Calculated properties

compound  space group  system  method  remark  result
orthorhombic BeZn<sub>3</sub>S<sub>2</sub>Se<sub>2</sub>  Cmm2  -  HSE06  -  calculated largest energy gap near the Fermi level 3.252 eV; calculated highest occupied to lowest unoccupied eigenvalue gap 3.252 eV
cubic SnCoGe  F-43m  -  r2SCAN+SOC  -  average DOS within approximately ±0.4 eV of the Fermi level 0.561 states/eV per atom
triclinic SrV<sub>2</sub>P<sub>4</sub>O<sub>14</sub>  P-1  -  PBE0  doubtful  calculated largest energy gap near the Fermi level 4.025 eV
AgCd2GaS4  Pmn21  Bi substituting for S (site 3 of 3), 1 in 16  PBEsol  doubtful: differences from other cells or methods may come from unequal k-meshes, smearings or other settings  maximum spin magnetic moment on a single atom 0.214 μ_B
tetragonal Ni<sub>5</sub>InTe  P4/mmm  Se<sub>Te</sub> defect, 1 out of 4  LDA  -  average DOS within approximately ±0.4 eV of the Fermi level 0.643 states/eV per atom
rhombohedral Y<sub>2</sub>Ir<sub>3</sub>Ga  R-3m  Zn<sub>Ga</sub> defect, 1 out of 4  PBEsol  -  ΔE<sub>sub</sub> 0.70 eV
hexagonal Nb<sub>6</sub>FeAs<sub>2</sub>(10-10)  P-62m  6.1 Å thin film  HSE06  doubtful: it includes the strain energy of another functional's geometry  surface energy 1.93 J m⁻²
rhombohedral LaAg<sub>2</sub>Zn  R-3m  neutral Zn<sub>La</sub> defect, 32-atom supercell, elemental reference states  vdW-DF3-opt1  doubtful: it includes the strain energy of another functional's geometry  formation energy 2.07 eV